Computed values

r2SCAN+rVV10 gives triclinic Bi4 Pb7 Te13 (space group P1̄) a magnetic moment of 0.00 Bohr magnetons per atom. DFT-r2SCAN gives monoclinic Ba6 Ge1 P1 Pt1 (space group C2) (remark: the magnetic order is undecided) a highest magnetic moment on any atom of 0.04 μB, a saturation magnetization of 0.02 T and an absolute spin polarisation at the Fermi level of 8 %. strained cells' levels (r2SCAN, without spin-orbit coupling) gives Pb2WO5 (space group C2/m) (temperature: 900, bands: hse06, carriers: electrons, doping: 19) a conduction-band deformation potential of 1.6 eV. DFT-r2SCAN predicts that rhombohedral Ba4 Ca1 Nb2 O12 Sn1 (space group R3̄m) has a ρ_calc of 6.19 g/cm3, an E_hull (compound itself excluded from the hull) of -7 meV per atom and a cohesive energy of the solid of 6.08 eV atom⁻¹. AMSET without the carriers' screening of phonons (r2SCAN's bands fitted to HSE06's, with spin-orbit coupling) predicts that orthorhombic As4 Cs4 Si1 Ti1 (space group I222) (temperature: 900, bands: hse06, carriers: holes, doping: 19) has a μp at 900 K from AMSET of 3 cm²/(V s), a hole mobility μh at 900 K along the second-highest-mobility axis (AMSET) of 1 cm²/(V s), a polar optical phonon (POP) fraction of intrinsic hole scattering at 900 K of 97 %, a polar optical phonon scattering rate of holes in the pure crystal at 900 K of 698.1 per ps, a hole mobility at p = 10¹⁹ cm⁻³ and 900 K (AMSET) of 3 cm²/(V s) and a σ (p = 10¹⁹ cm⁻³, 900 K, AMSET) of 4 S/cm. r2SCAN+rVV10 gives tetragonal Ca1 Te7 Tl4 (space group P4/mbm) (NSP calculation) a volume of 31.8 Å³ per atom. DFT-r2SCAN predicts that beta-molybdenum monoboride (space group Cmcm) (spin-orbit: if heavy) has an ω_log (r2SCAN, with any SOC correction) of 30.2 meV, a clean-limit London penetration depth (r2SCAN, with any spin-orbit correction) of 36 nm, a ξ_clean (r²SCAN, incl. spin-orbit coupling correction, if any) of 133 nm, a superconducting gap variation across the Fermi surface (r2SCAN, SOC-corrected where applicable) of 56 % and a λ × mean-squared phonon energy from r2SCAN (SOC correction included, if any) of 858 meV². Boltzmann equation in r2SCAN predicts that orthorhombic Ca1 H6 Ru2 (space group Pnma) (temperature: 300) has a Tr(κL)/3 (r2SCAN, T = 300 K) of 4.42 W/m-K, a smallest principal value of the lattice thermal conductivity tensor at 300 K from the Boltzmann transport equation with r²SCAN of 3.97 W/m-K, a highest-to-lowest directional ratio of lattice thermal conductivity κl at 300 K obtained by solving the BTE with r2SCAN force constants of 1.31 and an average frequency-normalised phonon broadening at 300 K at the r2SCAN level of 4.8 %. r2SCAN+U with independent particles and r2SCAN+U's gap, where absorption reaches 1 per μm gives monoclinic Cu1 Fe1 O6 Sm2 (space group P2₁/c) (remark: by direct transitions alone, 0.23 eV above the indirect gap) a threshold energy hν for an absorption coefficient of 1 per micron of 0.92 eV. Boltzmann equation in r2SCAN, with Mg's mass set to 65.4 predicts that orthorhombic Mg1 O3 Zn2 (space group Cmc2₁) (temperature: 300, mass of: Mg, mass: 65.4) has an off-diagonal share of the phonon thermal conductivity at 300 K from r2SCAN Boltzmann transport with one atomic species assigned a different mass of 0.85 %, a relative weight of four-phonon processes in the scattering of heat-conducting phonons at 300 K after changing the mass of one atomic species (r2SCAN Boltzmann transport) of 9.6 %, a Λ50 at 300 K (phonon BTE, r2SCAN, mass of one element changed) of 125.1 nm, a κph,a (300 K, r2SCAN BTE, modified mass for one atomic species) of 40.87 W/m-K, a κL along b at 300 K (r2SCAN, phonon BTE, modified mass for one element) of 40.25 W/m-K and a r²SCAN Boltzmann transport lattice thermal conductivity κ_lat along c at 300 K with an artificial mass for one element of 49.62 W/m-K. DFT-r2SCAN predicts that tetragonal Hf1 Nb14 O33 (space group P4̄m2) has a ρ_calc of 5.29 g/cm3, an E_hull (compound itself excluded from the hull) of 71 meV per atom, a cohesive energy of the solid of 6.79 eV atom⁻¹ and a D(EF) of 0.28 per eV per atom. DFT-HSE06 predicts that tetragonal Cu4 Li2 Te8 Ti1 W1 (space group I4̄m2) has a bandgap calculated with spin–orbit coupling (SOC) of 1.03 eV, a ρ_calc of 5.35 g/cm3 and an E_hull (compound itself excluded from the hull) of 38 meV per atom.